DFT results

With PBEsol, we obtain for orthorhombic Cu2Ag2EuBaGe4 in C222, #21 (+2% uniaxial strain along [001], other dimensions held) (remark: doubtful) a density of states within about 0.2 eV of the Fermi level of 0.731 states/eV per atom.

With LDA, we obtain for monoclinic ordered Hf0.5Ti0.5Se2 in C2/m, #12 a density of states within about 0.2 eV of the Fermi level of 0.230 states/eV per atom.

With r²SCAN, we obtain for tetragonal Ti4N3 in I4/mmm, #139 (at 7.5 GPa) a density of states within about 0.2 eV of the Fermi level of 0.515 states/eV per atom.

With LDA, we obtain for ScPt2Pb in Cmcm a density of states within about 0.2 eV of the Fermi level of 0.477 states/eV per atom.

Calculations on tetragonal SnInMgSb in P4mm, #99 with HSE06 yield a density of states within about 0.2 eV of the Fermi level of 0.376 states/eV per atom and a mean Fermi velocity of 10.39 10⁵ m/s.

Calculations on MnFePt2Ni4 in Pmm2 (-0.8% biaxial strain in the (001) plane) with r²SCAN yield a density of states within about 0.2 eV of the Fermi level of 0.480 states/eV per atom, a spin polarisation near the Fermi level of -40.04 % and a largest spin moment on one atom of 3.709 μB.

With r²SCAN, we obtain for rhombohedral WNb2Hf2C5 in R3m, #160 (-0.8% biaxial strain in the (0001) plane) a density of states within about 0.2 eV of the Fermi level of 0.255 states/eV per atom, an energy relative to the unstrained cell of 2.876 meV/atom and a mean in-plane stress, positive in tension of -5.053 GPa.

With rev-vdW-DF2, we obtain for trigonal V2WS2Se4 in P3m1, #156 (+1.5% shear strain between [11-20] and [1-100]) a density of states within about 0.2 eV of the Fermi level of 0.319 states/eV per atom, a spin polarisation near the Fermi level of -6.19 %, a largest spin moment on one atom of 0.804 μB, an energy relative to the unstrained cell of 0.821 meV/atom and a shear stress of 0.879 GPa.